Simulation summary

[ωB97X-D3(BJ)] TS of the protolysis GeCl2F2(g) + HF(g) → GeClF3(g) + HCl(g), singlet PES: Ge-Cl distance (breaking bond) = 2.41 Å, Ge-Cl Mayer bond order (breaking bond) = 0.62, H-F distance (breaking bond) = 1.14 Å, H-F Mayer bond order (breaking bond) = 0.47, Ge-F distance (forming bond) = 1.92 Å, Ge-F Mayer bond order (forming bond) = 0.56
[ωB97X-D3(BJ)] gas-phase insertion reaction of GeH2 with GeCl4 giving GeH2ClGeCl3: Ge-Cl distance (reacting bond in the first reactant) = 2.11 Å, Ge-Cl Mayer bond order (reacting bond in the first reactant) = 1.12, Hirshfeld charge on the Ge in the first reactant = 0.42 e